Relaxed structures from a DFT study of these cases:
- MoCl5 adsorbed on a full inhibitor layer of ethanol (bound by EtOH + OH* → C2H5O* + H2O; 4.5 per nm²) on hydroxylated monoclinic ZrO2(-111), with 4.5 bridging OH per nm²
- the reaction [C2H5O]* + MoCl5 → Cl* + [C2H5O]MoCl4 at a full inhibitor layer of ethanol (bound by EtOH + OH* → C2H5O* + H2O; 4.5 per nm²) on hydroxylated monoclinic ZrO2(-111), with 4.5 bridging OH per nm²
- the reaction MoCl5 → MoCl4* + Cl* at a full inhibitor layer of ethanol (bound by EtOH + OH* → C2H5O* + H2O; 4.5 per nm²) on hydroxylated monoclinic ZrO2(-111), with 4.5 bridging OH per nm²
- MoCl5 adsorbed on a full inhibitor layer of ethanol (bound by EtOH + OH* → C2H5O* + H2O; 4.5 per nm²), less one molecule per cell, on hydroxylated monoclinic ZrO2(-111), with 4.5 bridging OH per nm²
- the reaction O-H* + MoCl5 → O-MoCl4* + HCl at a full inhibitor layer of ethanol (bound by EtOH + OH* → C2H5O* + H2O; 4.5 per nm²), less one molecule per cell, on hydroxylated monoclinic ZrO2(-111), with 4.5 bridging OH per nm²
- the reaction MoCl5 → MoCl4* + Cl* at a full inhibitor layer of ethanol (bound by EtOH + OH* → C2H5O* + H2O; 4.5 per nm²), less one molecule per cell, on hydroxylated monoclinic ZrO2(-111), with 4.5 bridging OH per nm²
- the reaction [C2H5O]* + MoCl5 → Cl* + [C2H5O]MoCl4 at a full inhibitor layer of ethanol (bound by EtOH + OH* → C2H5O* + H2O; 4.5 per nm²), less one molecule per cell, on hydroxylated monoclinic ZrO2(-111), with 4.5 bridging OH per nm²

They can include metastable forms and reference structures, such as a clean host or a free molecule. Learned potentials proposed many of the starting structures, and made any amorphous part.

A slab (C10Cl5H32MoO78Zr36, net moment 1 μB), relaxed in r2SCAN+rVV10 with the first 45 atoms held:
162
Lattice="11.9703 0 0 -4.9808 11.1149 0 0 0 27.5" pbc="T T F"
H 0.136 2.003 6.001
H 6.455 5.707 6.001
H 0.808 9.414 6
H 7.439 2.711 6.131
H 1.79 6.416 6.131
H -3.862 10.115 6.135
O -0.314 2.757 6.399
O 6.005 6.461 6.4
O 0.357 10.167 6.4
O 7.946 3.331 6.665
O 2.297 7.037 6.664
O -3.355 10.739 6.665
O 10.665 0.424 7.316
O 5.014 4.129 7.315
O -0.636 7.834 7.316
O 4.149 0.677 7.63
O 8.146 0.699 7.563
Zr 9.684 2.355 7.648
O -1.501 4.382 7.631
O 2.496 4.404 7.561
Zr 4.033 6.059 7.648
O -3.155 8.109 7.562
O 4.819 8.087 7.63
Zr -1.617 9.764 7.647
Zr 3.741 2.632 8.046
Zr -1.91 6.337 8.046
Zr 4.411 10.042 8.046
Zr 6.226 0.108 8.101
Zr 0.575 3.813 8.1
Zr 6.894 7.518 8.101
O 1.751 2.014 8.175
O 8.07 5.719 8.178
O 2.42 9.424 8.178
Zr 0.501 0.4 8.405
Zr 6.821 4.106 8.405
Zr 1.17 7.811 8.405
O 5.89 2.14 8.743
O 0.24 5.845 8.743
O 6.559 9.55 8.743
O -0.659 2.231 9.026
O 5.661 5.936 9.027
O 0.01 9.641 9.027
O 8.57 3.07 9.241
O 2.919 6.775 9.241
O -2.731 10.48 9.241
O 3.807 3.037 9.979
O -1.855 6.737 9.985
O 4.474 10.434 9.997
O 6.687 0.186 10.307
O 1.024 3.892 10.297
O 7.354 7.608 10.32
O 0.247 0.31 10.545
O 6.567 4.025 10.542
O 0.912 7.732 10.537
Zr 5.562 2.027 10.851
Zr -0.103 5.736 10.852
Zr 6.212 9.453 10.879
O 4.24 0.466 10.996
O -1.413 4.172 11.016
O 4.913 7.877 11.023
Zr -0.273 2.333 11.135
Zr 6.058 6.038 11.143
Zr 0.406 9.743 11.133
Zr 8.612 3.556 11.275
Zr 2.965 7.257 11.261
Zr -2.673 10.962 11.261
O 9.753 1.74 11.437
O 4.111 5.44 11.445
O -1.545 9.144 11.447
Zr 8.445 0.162 11.61
Zr 2.775 3.875 11.566
Zr -2.874 7.562 11.589
O 1.797 1.876 11.856
O 8.11 5.578 11.908
O 2.469 9.287 11.875
O 1.645 5.695 12.049
O 7.303 1.983 12.073
O -3.988 9.402 12.128
O 4.516 2.88 12.445
O -1.141 6.597 12.451
O 5.223 10.318 12.491
O -0.18 2.87 13.14
O 6.163 6.603 13.147
O 0.508 10.342 13.128
O 3.303 7.353 13.424
O -2.322 11.089 13.438
O 8.964 3.669 13.452
O 8.132 0.06 13.734
O 2.459 3.774 13.681
O -3.163 7.483 13.719
Zr 1.563 1.806 13.999
Zr 2.226 9.189 14.017
Zr 7.842 5.483 14.094
O 0.854 7.663 14.109
O 6.537 3.92 14.158
O 0.276 0.205 14.263
Zr 2.052 5.815 14.33
Zr -3.561 9.497 14.315
Zr 7.746 2.093 14.352
Zr 4.56 3.336 14.383
Zr -1.097 7.031 14.4
Zr 5.265 10.724 14.5
Zr 5.063 7.298 14.642
Zr -1.258 3.58 14.673
O 0.086 5.234 14.657
O 6.502 8.893 14.697
Zr -0.539 11.036 14.656
O 5.779 1.556 14.764
O 9.865 1.624 14.83
O 4.114 5.333 14.858
O -1.506 9.114 14.893
O 3.309 1.751 15.138
O 3.989 9.106 15.111
O -2.355 5.44 15.155
O 0.477 2.638 15.674
O 6.582 6.243 15.726
O 1.143 10.067 15.669
O 8.021 2.725 16.237
O 2.084 6.476 16.231
H 1.185 0.384 16.431
O -3.335 10.643 16.502
H 7.343 0.338 16.626
H 1.444 4.218 16.623
H 0.721 7.953 16.696
H 6.556 4.033 16.81
C 0.919 3.287 16.868
C 1.787 10.544 16.854
H 0.183 6.287 16.994
C 6.34 6.508 17.117
C 1.054 6.966 17.052
Cl -3.052 7.998 17.087
C 7.134 3.194 17.215
H 4.135 6.447 17.173
H 2.5 9.787 17.193
H -0.968 4.292 17.257
H 6.36 7.595 17.253
Cl 5.871 10.502 17.297
H 1.628 2.636 17.384
H 6.415 2.401 17.469
H 5.011 0.464 17.581
H 4.898 4.921 17.572
C -0.287 3.573 17.739
C 5.011 6.003 17.654
H 7.168 6.103 17.7
H -0.837 2.653 17.944
C 0.752 10.822 17.916
H 8.603 4.41 18.22
H 0.204 9.911 18.155
Mo -3.811 9.872 18.267
C 7.883 3.624 18.461
C 1.498 7.068 18.499
H 2.331 7.767 18.597
H 0.004 4.028 18.688
H 4.968 6.276 18.712
H 6.194 0.083 18.831
H 8.429 2.779 18.884
H 1.827 6.094 18.868
H 0.674 7.419 19.126
Cl 1.185 0.865 19.168
H 7.193 4.006 19.219
Cl -1.966 9.511 19.582
Cl 6.8 8.751 19.686

A slab (C10Cl5H32MoO78Zr36, net moment 1 μB), relaxed in r2SCAN+rVV10 with the first 45 atoms held:
162
Lattice="11.9703 0 0 -4.9808 11.1149 0 0 0 27.5" pbc="T T F"
H 0.136 2.003 6.001
H 6.455 5.707 6.001
H 0.808 9.414 6
H 7.439 2.711 6.131
H 1.79 6.416 6.131
H -3.862 10.115 6.135
O -0.314 2.757 6.399
O 6.005 6.461 6.4
O 0.357 10.167 6.4
O 7.946 3.331 6.665
O 2.297 7.037 6.664
O -3.355 10.739 6.665
O 10.665 0.424 7.316
O 5.014 4.129 7.315
O -0.636 7.834 7.316
O 4.149 0.677 7.63
O 8.146 0.699 7.563
Zr 9.684 2.355 7.648
O -1.501 4.382 7.631
O 2.496 4.404 7.561
Zr 4.033 6.059 7.648
O -3.155 8.109 7.562
O 4.819 8.087 7.63
Zr -1.617 9.764 7.647
Zr 3.741 2.632 8.046
Zr -1.91 6.337 8.046
Zr 4.411 10.042 8.046
Zr 6.226 0.108 8.101
Zr 0.575 3.813 8.1
Zr 6.894 7.518 8.101
O 1.751 2.014 8.175
O 8.07 5.719 8.178
O 2.42 9.424 8.178
Zr 0.501 0.4 8.405
Zr 6.821 4.106 8.405
Zr 1.17 7.811 8.405
O 5.89 2.14 8.743
O 0.24 5.845 8.743
O 6.559 9.55 8.743
O -0.659 2.231 9.026
O 5.661 5.936 9.027
O 0.01 9.641 9.027
O 8.57 3.07 9.241
O 2.919 6.775 9.241
O -2.731 10.48 9.241
O 3.81 3.045 9.975
O -1.853 6.745 9.983
O 4.473 10.43 9.997
O 6.686 0.191 10.31
O 1.028 3.893 10.298
O 7.35 7.611 10.321
O 0.243 0.309 10.544
O 6.563 4.022 10.543
O 0.916 7.738 10.536
Zr 5.558 2.028 10.847
Zr -0.1 5.745 10.848
Zr 6.211 9.451 10.881
O 4.234 0.462 10.978
O -1.404 4.176 10.998
O 4.912 7.875 11.027
Zr -0.278 2.334 11.133
Zr 0.399 9.746 11.133
Zr 6.064 6.035 11.163
Zr 8.616 3.577 11.264
Zr 2.969 7.259 11.263
Zr -2.677 10.959 11.261
O 9.753 1.741 11.428
O 4.116 5.434 11.467
O -1.547 9.147 11.458
Zr 8.449 0.165 11.602
Zr 2.77 3.875 11.56
Zr -2.886 7.558 11.596
O 1.783 1.876 11.858
O 8.119 5.589 11.894
O 2.467 9.291 11.881
O 7.313 1.984 12.082
O 1.65 5.704 12.052
O -3.997 9.404 12.131
O 4.464 2.82 12.427
O -1.13 6.609 12.443
O 5.216 10.331 12.496
O 0.506 10.37 13.13
O -0.195 2.858 13.157
O 6.185 6.639 13.157
O 9.022 3.674 13.386
O 3.328 7.368 13.434
O -2.339 11.079 13.444
O 8.131 0.093 13.727
O 2.464 3.783 13.682
O -3.165 7.49 13.722
O 6.487 3.931 13.884
Zr 1.556 1.805 13.991
Zr 2.236 9.206 14.017
Zr 7.86 5.422 14.122
O 0.878 7.683 14.109
O 0.251 0.229 14.267
Zr 7.735 2.146 14.286
Zr 4.567 3.347 14.347
Zr 2.074 5.827 14.335
Zr -3.574 9.495 14.325
Zr -1.081 7.058 14.382
Zr 5.245 10.751 14.503
Zr -1.245 3.614 14.684
O 0.127 5.247 14.677
Zr 5.081 7.31 14.651
O 6.471 8.927 14.692
Zr -0.547 11.042 14.66
O 5.81 1.603 14.801
O 9.755 1.662 14.943
O 4.143 5.328 14.874
O -1.508 9.12 14.927
O 3.318 1.741 15.118
O -2.278 5.481 15.103
O 3.985 9.145 15.121
O 0.49 2.665 15.707
O 6.625 6.195 15.695
O 1.138 10.097 15.672
O 7.989 3.516 15.882
O 2.157 6.527 16.226
H 7.475 0.294 16.52
H 1.36 0.461 16.457
H 1.705 4.177 16.47
O -3.289 10.661 16.481
H 0.817 8.024 16.699
C 1.174 3.276 16.806
C 1.779 10.629 16.826
H 9.77 3.08 16.867
H 5.882 4.701 16.911
Cl -3.494 7.981 16.93
C 8.778 3.553 17.041
C 6.256 5.73 16.99
H 0.283 6.374 17.056
H 4.235 6.536 17.059
C 1.159 7.046 17.067
H 1.931 2.58 17.178
H 5.215 0.937 17.332
H 8.965 4.596 17.32
H 2.368 9.837 17.299
Cl 5.915 10.688 17.315
H 5.531 7.69 17.538
H -0.481 4.424 17.595
H 7.145 5.708 17.626
C 5.199 6.647 17.572
C 5.734 0.08 17.779
C 0.219 3.648 17.917
H 8.14 1.721 17.981
H 0.021 10.429 18.039
H -0.343 2.773 18.249
C 8.16 2.789 18.194
Mo -3.824 9.885 18.225
H 7.138 3.133 18.365
C 1.659 7.187 18.493
H 2.51 7.869 18.535
H 5.004 6.411 18.62
H 6.197 0.428 18.704
H 0.775 4.043 18.77
H 1.983 6.22 18.885
H 8.737 2.942 19.109
H 0.868 7.578 19.138
Cl 1.54 0.833 19.16
Cl -1.905 9.225 19.311
Cl 6.769 8.985 19.775

A slab (C10H32O78Zr36), relaxed in r2SCAN+rVV10 with the first 45 atoms held:
156
Lattice="11.9703 0 0 -4.9808 11.1149 0 0 0 27.5" pbc="T T F"
H 0.136 2.003 6.001
H 6.455 5.707 6.001
H 0.808 9.414 6
H 7.439 2.711 6.131
H 1.79 6.416 6.131
H -3.862 10.115 6.135
O -0.314 2.757 6.399
O 6.005 6.461 6.4
O 0.357 10.167 6.4
O 7.946 3.331 6.665
O 2.297 7.037 6.664
O -3.355 10.739 6.665
O 10.665 0.424 7.316
O 5.014 4.129 7.315
O -0.636 7.834 7.316
O 4.149 0.677 7.63
O 8.146 0.699 7.563
Zr 9.684 2.355 7.648
O -1.501 4.382 7.631
O 2.496 4.404 7.561
Zr 4.033 6.059 7.648
O -3.155 8.109 7.562
O 4.819 8.087 7.63
Zr -1.617 9.764 7.647
Zr 3.741 2.632 8.046
Zr -1.91 6.337 8.046
Zr 4.411 10.042 8.046
Zr 6.226 0.108 8.101
Zr 0.575 3.813 8.1
Zr 6.894 7.518 8.101
O 1.751 2.014 8.175
O 8.07 5.719 8.178
O 2.42 9.424 8.178
Zr 0.501 0.4 8.405
Zr 6.821 4.106 8.405
Zr 1.17 7.811 8.405
O 5.89 2.14 8.743
O 0.24 5.845 8.743
O 6.559 9.55 8.743
O -0.659 2.231 9.026
O 5.661 5.936 9.027
O 0.01 9.641 9.027
O 8.57 3.07 9.241
O 2.919 6.775 9.241
O -2.731 10.48 9.241
O 3.807 3.048 9.975
O -1.859 6.73 9.983
O 4.473 10.429 9.993
O 6.683 0.189 10.316
O 1.029 3.892 10.296
O 7.351 7.605 10.317
O 0.241 0.312 10.543
O 6.563 4.024 10.54
O 0.916 7.739 10.542
Zr 5.555 2.033 10.847
Zr -0.091 5.741 10.838
Zr 6.222 9.439 10.858
O 4.239 0.463 10.984
O -1.4 4.167 11.013
O 4.911 7.875 11.016
Zr -0.276 2.334 11.136
Zr 6.059 6.032 11.161
Zr 0.384 9.752 11.171
Zr 8.618 3.569 11.27
Zr 2.966 7.263 11.271
Zr -2.679 10.966 11.253
O 9.755 1.73 11.44
O -1.56 9.141 11.434
O 4.119 5.442 11.477
Zr 8.426 0.166 11.584
Zr 2.77 3.877 11.566
Zr -2.887 7.557 11.597
O 1.78 1.888 11.865
O 8.114 5.577 11.898
O 2.455 9.292 11.899
O 7.309 1.991 12.078
O 1.655 5.704 12.054
O -4 9.406 12.121
O 4.477 2.843 12.42
O -1.124 6.596 12.422
O 5.208 10.303 12.471
O -0.188 2.841 13.173
O 6.187 6.676 13.156
O 0.456 10.304 13.191
O 9.032 3.657 13.412
O -2.31 11.093 13.389
O 3.342 7.379 13.455
O 8.121 0.098 13.704
O 2.484 3.798 13.69
O -3.187 7.453 13.714
O 6.508 3.94 13.9
Zr 1.566 1.791 14.011
Zr 2.197 9.216 14.034
Zr 7.889 5.435 14.112
O 0.25 0.23 14.25
O 0.92 7.628 14.172
Zr 7.713 2.134 14.306
Zr 4.587 3.353 14.342
Zr -3.528 9.517 14.32
Zr 2.107 5.816 14.362
Zr -1.059 6.999 14.356
Zr 5.245 10.749 14.411
Zr -1.229 3.59 14.696
O 0.155 5.194 14.687
Zr 5.106 7.327 14.657
O 5.797 1.584 14.808
O -1.464 8.969 14.787
O 6.507 8.987 14.845
Zr -0.672 11.007 14.766
O 4.197 5.353 14.909
O 9.754 1.615 14.986
O 3.33 1.801 15.105
O -2.271 5.452 15.139
O 3.995 9.18 15.131
O 0.471 2.627 15.742
O 6.738 6.303 15.695
O 1.079 10.058 15.716
O 7.954 3.447 15.946
O -2.668 10.589 16.025
O 2.184 6.405 16.3
H 1.838 0.215 16.419
H 7.364 0.229 16.668
H 1.684 4.044 16.659
H 0.799 7.859 16.774
H 9.728 2.98 16.915
C 1.166 3.103 16.893
C 1.668 10.542 16.909
C 8.752 3.479 17.093
C 6.53 6 17.064
H 0.302 6.188 17.095
C 1.162 6.881 17.13
H 1.938 2.374 17.163
H 6.243 4.947 17.162
H 4.469 6.694 17.173
H 5.074 0.82 17.412
H 8.969 4.52 17.358
H 2.24 9.735 17.38
H 5.713 7.956 17.497
H 7.471 6.143 17.607
C 5.448 6.903 17.631
C 0.599 11.065 17.848
H -0.487 4.118 17.859
H -0.143 10.288 18.047
H 8.007 1.697 18.059
C 0.234 3.323 18.066
H -0.315 2.41 18.307
C 8.117 2.761 18.271
H 7.128 3.173 18.477
C 1.641 7.005 18.566
H 2.477 7.705 18.63
H 5.313 6.73 18.701
H 6.01 0.272 18.798
H 0.809 3.624 18.945
H 1.983 6.037 18.938
H 8.735 2.872 19.166
H 0.838 7.365 19.215

A slab (C10H32O78Zr36), relaxed in r2SCAN+rVV10 with the first 45 atoms held:
156
Lattice="11.9703 0 0 -4.9808 11.1149 0 0 0 27.5" pbc="T T F"
H 0.136 2.003 6.001
H 6.455 5.707 6.001
H 0.808 9.414 6
H 7.439 2.711 6.131
H 1.79 6.416 6.131
H -3.862 10.115 6.135
O -0.314 2.757 6.399
O 6.005 6.461 6.4
O 0.357 10.167 6.4
O 7.946 3.331 6.665
O 2.297 7.037 6.664
O -3.355 10.739 6.665
O 10.665 0.424 7.316
O 5.014 4.129 7.315
O -0.636 7.834 7.316
O 4.149 0.677 7.63
O 8.146 0.699 7.563
Zr 9.684 2.355 7.648
O -1.501 4.382 7.631
O 2.496 4.404 7.561
Zr 4.033 6.059 7.648
O -3.155 8.109 7.562
O 4.819 8.087 7.63
Zr -1.617 9.764 7.647
Zr 3.741 2.632 8.046
Zr -1.91 6.337 8.046
Zr 4.411 10.042 8.046
Zr 6.226 0.108 8.101
Zr 0.575 3.813 8.1
Zr 6.894 7.518 8.101
O 1.751 2.014 8.175
O 8.07 5.719 8.178
O 2.42 9.424 8.178
Zr 0.501 0.4 8.405
Zr 6.821 4.106 8.405
Zr 1.17 7.811 8.405
O 5.89 2.14 8.743
O 0.24 5.845 8.743
O 6.559 9.55 8.743
O -0.659 2.231 9.026
O 5.661 5.936 9.027
O 0.01 9.641 9.027
O 8.57 3.07 9.241
O 2.919 6.775 9.241
O -2.731 10.48 9.241
O 3.795 3.032 9.983
O -1.861 6.715 9.984
O 4.47 10.427 9.996
O 6.682 0.175 10.314
O 1.025 3.886 10.295
O 7.353 7.603 10.316
O 0.248 0.314 10.543
O 6.563 4.021 10.534
O 0.914 7.733 10.544
Zr -0.091 5.728 10.841
Zr 5.555 2.033 10.853
Zr 6.221 9.442 10.859
O 4.248 0.47 11.032
O -1.406 4.159 11.05
O 4.914 7.881 11.038
Zr -0.264 2.328 11.131
Zr 6.053 6.033 11.131
Zr 0.397 9.743 11.176
Zr 8.613 3.529 11.274
Zr 2.956 7.255 11.28
Zr -2.676 10.967 11.255
O 9.757 1.72 11.438
O 4.109 5.454 11.437
O -1.565 9.14 11.411
Zr 8.42 0.159 11.597
Zr 2.775 3.889 11.583
Zr -2.875 7.566 11.586
O 1.802 1.886 11.876
O 8.106 5.546 11.893
O 2.466 9.276 11.911
O 1.649 5.694 12.05
O 7.294 1.981 12.068
O -3.997 9.408 12.121
O 4.551 2.963 12.434
O -1.123 6.603 12.423
O 5.228 10.319 12.471
O -0.168 2.831 13.149
O 6.161 6.592 13.145
O 0.453 10.21 13.189
O -2.315 11.088 13.399
O 8.94 3.606 13.48
O 3.299 7.341 13.481
O 8.127 0.051 13.714
O 2.48 3.799 13.706
O -3.199 7.436 13.689
Zr 1.562 1.786 14.032
Zr 7.874 5.453 14.052
Zr 2.175 9.185 14.063
O 0.271 0.212 14.308
O 0.909 7.59 14.272
Zr -3.52 9.5 14.325
Zr 7.689 2.022 14.426
Zr 4.571 3.311 14.389
O 6.578 3.887 14.393
Zr 2.086 5.789 14.442
Zr -1.083 6.952 14.367
Zr 5.251 10.719 14.417
O 5.691 1.458 14.571
Zr -1.245 3.557 14.646
O 0.102 5.159 14.626
Zr 5.1 7.293 14.651
O -1.479 8.915 14.773
O 6.509 8.961 14.8
Zr -0.68 10.981 14.757
O 4.216 5.348 14.923
O 9.821 1.61 14.952
O 4.01 9.131 15.128
O 3.294 1.808 15.162
O -2.351 5.393 15.17
O 0.412 2.615 15.726
O 6.791 6.374 15.677
O 1.029 10.025 15.739
O -2.603 10.548 16.039
O 7.622 2.136 16.428
O 2.109 6.243 16.374
H 1.951 0.188 16.456
H -0.186 0.943 16.783
H 0.644 8.306 16.823
H 5.802 2.974 16.941
C 0.19 1.963 16.962
C 6.729 5.945 17.024
C 0.85 9.37 16.997
H 2.417 3.699 17.127
H 6.383 4.906 17.058
H 5.987 1.26 17.297
C 6.535 2.216 17.29
H 10.168 2.729 17.328
H 4.768 6.785 17.397
H 2.932 9.023 17.415
H 1.146 1.88 17.498
H 7.739 5.973 17.45
H -0.032 9.799 17.494
H 3.865 4.574 17.644
C 2.049 5.751 17.676
C -0.812 2.735 17.8
C 2.799 4.438 17.837
C 5.786 6.839 17.808
H 6.125 7.877 17.787
H -0.473 3.763 17.945
C 2.077 9.523 17.872
H 0.994 5.606 17.962
H 2.328 10.578 18
H 2.457 6.502 18.369
C 6.975 2.574 18.698
H 7.512 3.525 18.699
H -0.936 2.274 18.782
H 2.678 4.041 18.849
H 5.714 6.517 18.849
H 1.894 9.082 18.854
H 7.649 1.807 19.086
H 6.115 2.654 19.367

A slab (C10Cl5H32MoO78Zr36, net moment 1 μB), relaxed in r2SCAN+rVV10 with the first 45 atoms held:
162
Lattice="11.9703 0 0 -4.9808 11.1149 0 0 0 27.5" pbc="T T F"
H 0.136 2.003 6.001
H 6.455 5.707 6.001
H 0.808 9.414 6
H 7.439 2.711 6.131
H 1.79 6.416 6.131
H -3.862 10.115 6.135
O -0.314 2.757 6.399
O 6.005 6.461 6.4
O 0.357 10.167 6.4
O 7.946 3.331 6.665
O 2.297 7.037 6.664
O -3.355 10.739 6.665
O 10.665 0.424 7.316
O 5.014 4.129 7.315
O -0.636 7.834 7.316
O 4.149 0.677 7.63
O 8.146 0.699 7.563
Zr 9.684 2.355 7.648
O -1.501 4.382 7.631
O 2.496 4.404 7.561
Zr 4.033 6.059 7.648
O -3.155 8.109 7.562
O 4.819 8.087 7.63
Zr -1.617 9.764 7.647
Zr 3.741 2.632 8.046
Zr -1.91 6.337 8.046
Zr 4.411 10.042 8.046
Zr 6.226 0.108 8.101
Zr 0.575 3.813 8.1
Zr 6.894 7.518 8.101
O 1.751 2.014 8.175
O 8.07 5.719 8.178
O 2.42 9.424 8.178
Zr 0.501 0.4 8.405
Zr 6.821 4.106 8.405
Zr 1.17 7.811 8.405
O 5.89 2.14 8.743
O 0.24 5.845 8.743
O 6.559 9.55 8.743
O -0.659 2.231 9.026
O 5.661 5.936 9.027
O 0.01 9.641 9.027
O 8.57 3.07 9.241
O 2.919 6.775 9.241
O -2.731 10.48 9.241
O 3.786 3.019 9.983
O -1.863 6.718 9.991
O 4.468 10.398 9.998
O 6.674 0.175 10.305
O 1.021 3.878 10.304
O 7.353 7.601 10.326
O 0.259 0.306 10.549
O 6.563 4.021 10.529
O 0.907 7.734 10.538
Zr 5.551 2.037 10.851
Zr -0.113 5.74 10.877
Zr 6.225 9.437 10.862
O 4.244 0.476 11.065
Zr -0.252 2.323 11.141
O -1.396 4.154 11.077
Zr 6.055 6.029 11.127
O 4.921 7.883 11.1
Zr 0.405 9.742 11.154
Zr 8.623 3.504 11.25
Zr 2.944 7.245 11.263
Zr -2.673 10.965 11.275
O 9.756 1.711 11.39
O 4.096 5.457 11.406
O -1.563 9.153 11.412
Zr 8.425 0.158 11.593
Zr 2.766 3.888 11.587
Zr -2.84 7.558 11.61
O 1.806 1.874 11.905
O 8.139 5.529 11.865
O 2.467 9.273 11.891
O 1.639 5.697 12.044
O 7.296 1.976 12.05
O -3.991 9.389 12.147
O 4.569 3.011 12.419
O -1.124 6.638 12.47
O 5.266 10.376 12.468
O -0.199 2.741 13.173
O 6.158 6.465 13.153
O 0.463 10.2 13.169
O 8.937 3.56 13.442
O 3.237 7.322 13.459
O -2.381 11.083 13.487
O 8.128 0.043 13.69
O 2.468 3.804 13.705
O -3.23 7.389 13.732
Zr 7.907 5.378 13.964
Zr 2.147 9.183 14.048
Zr 1.532 1.767 14.088
O 0.875 7.595 14.348
Zr -3.569 9.432 14.317
Zr 7.704 2.012 14.42
Zr 4.567 3.335 14.373
Zr 5.235 10.692 14.428
O 0.295 0.128 14.54
O 5.706 1.49 14.464
O 6.592 3.917 14.459
Zr 2.009 5.764 14.46
Zr -1.125 6.991 14.511
Zr 4.995 7.285 14.547
O 0.042 5.152 14.551
O 6.414 8.846 14.619
Zr -1.256 3.544 14.678
O -1.544 9.028 14.722
Zr -0.596 11.031 14.721
O 4.237 5.373 14.917
O 9.801 1.58 14.951
O 3.329 1.825 15.09
O 9.568 5.323 15.136
O 3.973 9.117 15.096
O 0.415 2.643 15.723
O 1.144 10.122 15.699
O 6.803 6.468 15.838
H 7.354 7.255 16.087
O 7.555 2.134 16.407
O 2.055 5.963 16.392
O -3.583 8.55 16.489
H 5.714 2.985 16.811
H 5.885 4.916 16.783
H -0.162 1.088 16.964
C 0.111 2.147 17.032
H 1.361 8.487 16.951
C 1.339 9.579 17.028
Cl -1.987 10.908 16.999
H 9.987 2.746 17.133
C 6.377 5.83 17.094
H 5.882 1.292 17.248
C 6.433 2.245 17.227
H 2.641 3.507 17.245
Cl -1.027 7.21 17.207
H 4.503 6.897 17.281
H 3.489 9.605 17.332
H 7.69 0.053 17.577
H 1.009 2.21 17.65
C -1.026 2.957 17.631
H -0.811 4.031 17.599
H 0.458 9.837 17.616
C 2.001 5.512 17.716
H 7.278 5.6 17.654
C 2.592 10.093 17.711
H 3.95 4.572 17.765
C 5.449 6.766 17.825
C 2.906 4.312 17.935
H 0.965 5.251 17.962
H 5.913 7.739 18.002
Mo -2.838 8.738 18.08
H 2.278 6.337 18.388
C 6.806 2.656 18.637
H 7.369 3.591 18.635
H -1.183 2.692 18.678
H 5.191 6.349 18.8
H 2.515 9.884 18.781
H 2.81 3.937 18.957
Cl 7.434 10.041 18.979
H 7.433 1.89 19.097
H 5.911 2.782 19.251
Cl 8.477 6.958 19.376
Cl -1.249 9.399 19.647
